## hafnium zirconate (space group Pc), complex of H in an interstitial position and an Y dopant on a Hf site, polar orthorhombic phase, Hf and Zr in alternate (001) planes, charge +1, spin 1/2, about C1 symmetry, nucleus: Zr with 7 O at 2.06 to 2.24 Å, 2.16 Å from the atom with the most spin
HSE06 results
remark: the isotropic part is numerically unsure by about 3 MHz; the isotropic part lacks core polarization
isotropic hyperfine parameter a for zirconium-91: 12.4 MHz

## monoclinic ZrO2 (space group P21/c), Hf on Zr's site next to interstitial O, charge -1, spin 1/2, about C1 symmetry, nucleus: Zr with 8 O at 2.06 to 2.37 Å, 2.35 Å from the atom with the most spin
DD-PBE0 on HSE06 geometries results
remark: this charge is never the stable one; the isotropic part is numerically unsure by about 3 MHz; the isotropic part lacks core polarization
isotropic hyperfine parameter a for zirconium-91: 4.26 MHz